optB88-vdW//rev-vdW-DF2 gives splitting of CHC(O)CCO* into co-products CHC(C)O* and CO* on the (100) face of iridium (remark: the same calculation in rev-vdW-DF2 missed its lab check) an activation barrier from the adsorbed reactant of 0.41 eV.